| Compound | Space group | Functional | Result |
|---|---|---|---|
| Ta₇Nb₂ | P3̄m1 | r²SCAN | mean Bader effective charge QB of Ta -0.05 e; mean Bader effective charge QB of Nb 0.18 e |
| CaYCu₃ | Cmcm | r²SCAN | mean Bader effective charge QB of Ca 1.27 e; mean Bader effective charge QB of Y 1.71 e; mean Bader effective charge QB of Cu -0.99 e |
| KAg₂Br₃ | Pmmn | r²SCAN+rVV10 | mean Bader effective charge QB of K 0.84 e; mean Bader effective charge QB of Ag 0.50 e; mean Bader effective charge QB of Br -0.61 e |
| Hf₂ZnAs | P2₁/m | r²SCAN | mean Bader effective charge QB of Hf 1.36 e; mean Bader effective charge QB of Zn -1.07 e; mean Bader effective charge QB of As -1.65 e |
| La₂Au₇Zn₁₂ | P3̄ | r²SCAN | mean Bader effective charge QB of La 1.66 e; mean Bader effective charge QB of Au -1.10 e; mean Bader effective charge QB of Zn 0.36 e |
| C₁₃H₁₅N₂O₅PS | P1̄ | r²SCAN+rVV10 | mean Bader effective charge QB of C 0.35 e; mean Bader effective charge QB of H 0.11 e; mean Bader effective charge QB of P 3.33 e; mean Bader effective charge QB of O -1.27 e; mean Bader effective charge QB of N -1.02 e; mean Bader effective charge QB of S -1.08 e |
| CuSb₂Xe₄F₂₀ | I4̄ | r²SCAN+U+rVV10 | mean Bader effective charge QB of Cu 1.48 e; mean Bader effective charge QB of Sb 3.40 e; mean Bader effective charge QB of Xe 1.29 e; mean Bader effective charge QB of F -0.67 e |
| Cs₂PaNpSe₆ | Fm3̄m | r²SCAN+rVV10 | mean Bader effective charge QB of Cs 0.81 e; mean Bader effective charge QB of Pa 2.15 e; mean Bader effective charge QB of Np 1.89 e; mean Bader effective charge QB of Se -0.94 e |
| La₃PO₃ | C2/m | r²SCAN | mean Bader effective charge QB of La 1.98 e; mean Bader effective charge QB of P -1.79 e; mean Bader effective charge QB of O -1.38 e |
| C₁₄H₁₈BrNO₄S | P2₁ | r²SCAN+rVV10 | mean Bader effective charge QB of C 0.19 e; mean Bader effective charge QB of H 0.06 e; mean Bader effective charge QB of O -1.28 e; mean Bader effective charge QB of N -1.36 e; mean Bader effective charge QB of S 3.07 e; mean Bader effective charge QB of Br -0.21 e |
| Li₃SmDy₂Se₆ | C2/m | r²SCAN | mean Bader effective charge QB of Li 0.91 e; mean Bader effective charge QB of Sm 1.87 e; mean Bader effective charge QB of Dy 1.88 e; mean Bader effective charge QB of Se -1.40 e |
| Tl3ScSb2Se6 | C2/m | r²SCAN+rVV10 | mean Bader effective charge QB of Tl 0.55 e; mean Bader effective charge QB of Sc 1.78 e; mean Bader effective charge QB of Sb 1.06 e; mean Bader effective charge QB of Se -0.92 e |
| SrLaPt₂Ga₂ | P3̄m1 | r²SCAN | mean Bader effective charge QB of Sr 1.41 e; mean Bader effective charge QB of La 1.61 e; mean Bader effective charge QB of Pt -1.56 e; mean Bader effective charge QB of Ga 0.06 e |
| Bi₁₆O₂₅ | I4̄2m | r²SCAN | mean Bader effective charge QB of Bi 1.92 e; mean Bader effective charge QB of O -1.23 e |
| La6Ni2Ru | P21/c | r²SCAN | mean Bader effective charge QB of La 0.82 e; mean Bader effective charge QB of Ni -1.60 e; mean Bader effective charge QB of Ru -1.74 e |
| Sr₂In₁₇ | R3̄m | r²SCAN | mean Bader effective charge QB of Sr 1.33 e; mean Bader effective charge QB of In -0.16 e |